First-principles data

[HSEsol] YScGa, (100)-oriented film, around 8 Å in thickness, indices relative to the ordered structure's axes, outermost Ga exchanged for In: WF = 4.21 eV
[DFT-r2SCAN] Ca2PdAu, (110)-oriented film, roughly 10 Å in thickness, outermost Ca sites occupied by Sc: WF = 3.46 eV
[DFT-r2SCAN] SnPtGe(110) in F-43m, 6.6 Å thick film: WF = 4.58 eV
[DFT-PBEsol] Ti3TaNb in C2/m, (110) surface, 12.8 Å film: WF = 3.68 eV
[DFT-HSE06] MnPdTe4, (010)-oriented film, approximately 8 Å in thickness, {11-20}-oriented in the parent hexagonal frame, nickel in place of the outermost manganese (remark: doubtful): WF = 4.86 eV
[DFT-r2SCAN] Nb2CN(11-20) in P6_3/mmc, 4.7 Å thick film: WF = 3.81 eV
[DFT (LDA)] MnRuCoSn in F-43m, (110) surface, 8.6 Å film: WF = 4.79 eV
[r2SCAN+SOC] Y3PTe2 in P-3m1, (10-10) surface, 7.1 Å film: WF = 3.54 eV
[DFT-HSE06] TiTa2NbMo4(11-20) in R-3m, 6.8 Å thick film: WF = 4.74 eV
[r2SCAN+SOC] Zr6MoAg(100) in C2/m, 9.3 Å thick film: WF = 3.88 eV
[AM05] LaPd8In2(010) in P-1, 18.5 Å thick film: WF = 4.35 eV
[DFT (LDA)] YVGe(100) in P4/nmm, 7.7 Å thick film: WF = 3.80 eV